## TiAlO3I [R-3, No. 148]
DFT (r2SCAN) results
formation enthalpy: -2.70 eV atom⁻¹

## RbAuP [Cmce]
r2SCAN+rVV10 results
magnetization M: 0.00 Bohr magnetons per atom

## Sr2(O2)(OH)2 [C2/m]
r2SCAN+rVV10 results
formation enthalpy: -2.05 eV atom⁻¹

## valentinite (Sb2O3)
DFT (r2SCAN) results
electron DOS mass: 0.87 m_e
minimum directional electron effective mass: 0.54 m_e
largest principal value of the conduction-band effective mass tensor: 0.64 m_e
energy of the next band above the CBM at the same k-point, relative to the CBM: 0.00 eV
hole density-of-states effective mass: 1.19 m_e
effective hole mass mh* along the direction of smallest mass: 0.94 m_e

## OsMn3Ta2C [P4/mmm, No. 123]
DFT (r2SCAN) results
maximum on-site magnetic moment: 2.54 Bohr magnetons
magnetic polarization J: 0.63 T
magnitude of the spin polarisation of the Fermi-level density of states: 15 %
ferromagnetic stabilization energy relative to the lowest competing magnetic order: 161 meV per magnetic atom

## GaIr5Mg2B2 [P4/mbm, No. 127]
DFT (r2SCAN) results
mean atomic volume: 12.9 Å³/atom

## GaNaOSe [P63/m, No. 176]
the Bethe-Salpeter equation (on r2SCAN's bands) results
S1 exciton binding energy (BSE): 0.594 eV
splitting between the lowest singlet and the lowest bright exciton: 0.000 meV
energy difference ΔE between the first non-dark singlet state and the lowest singlet state: 0.000 meV
total oscillator strength of the lowest bright exciton: 2.94 per nm³
f_osc (first bright exciton, optimal polarization): 8.8 per nm³
singlet–triplet energy gap ΔEST: 112.0 meV

## CdYKTe3 [Cmcm, No. 63]
DD-r2SCANH with spin-orbit coupling results
computed electronic band gap: 2.36 eV

## Ni2TiNa [Fm-3m, No. 225]
r2SCAN, for the best-conducting or the mean polarisation results
remark: above a zero of ε1 at 1.41 eV that is too damped to count
lowest plasmon energy ħω_p (highest-conductivity or averaged polarization): 9.49 eV

## Ti3B4Sb [P-6m2, No. 187]
DFT (r2SCAN) results
computed electronic band gap: 0.00 eV

## BiIn13Ba2Te2 [Cmcm, No. 63]
DFT (r2SCAN) results
crystal density: 6.63 g cm⁻³
signed distance to the hull of all other phases (positive above): 44 meV per atom
cohesive energy (E_coh): 2.78 eV atom⁻¹
density of states at the Fermi level: 0.35 per eV per atom

## NaZr2H3O3 [R3m]
r2SCAN, of the electrons alone, at long wavelengths results
refractive index anisotropy (Δn): 0.111
refraction index: 2.161

## BeGe2F6 [C2, No. 5]
hybrid DFT (HSE06) results
computed minimum direct band gap: 5.92 eV

## PdPbF6 [R-3, No. 148]
DFT (r2SCAN) results
formation enthalpy: -1.92 eV atom⁻¹

## CsZnF3 [Pm-3m]
DFT (r2SCAN) results
magnetization M: 0.00 Bohr magnetons per atom

## YLiSe [R-3m, No. 166]
DFT (r2SCAN) results
remark: the magnetic order is undecided
magnetization M: 0.28 Bohr magnetons per atom